Calculated properties

hexagonal CaCdPH in P63mc, #186, neutral cadmium vacancy (VCd), 32-atom cell, chemical potentials of the pure elements by HSE06 (remark: doubtful: it includes the strain energy of another functional's geometry) → formation energy E_f 3.48 eV
hexagonal CaCu2Ge (calcium copper germanide) in P63/mmc, #194, neutral boron in an interstitial position (B(i)), 32-atom cell, chemical potentials of the pure elements by rev-vdW-DF2 (remark: doubtful: it includes the strain energy of another functional's geometry) → formation energy E_f 1.31 eV